first intermediate in the aqueous cleavage of the In-O bond of [In(OH)3-OSi(OH)3]⁻ (a cluster model of a silicate of In) by HF2⁻, 3 further explicit waters, etchant at 1 mol/L, a path on which the metal first binds the new group; at this point: with the bond whole and a new group other than water on the metal by B3LYP-D4/C-PCM (remark: continuum solvation is poor at so high a charge) => angle between the new bond and the bond to the leaving group 172 degrees